Crystal	Space group	Theory	Hull distance [meV/atom]	E_coh [eV atom⁻¹]	Calculated density [g/cm3]	Formation energy with SOC [eV atom⁻¹]
Tl3Bi2InS6	C2/m	r2SCAN+rVV10	7	3.34	7.18	-0.473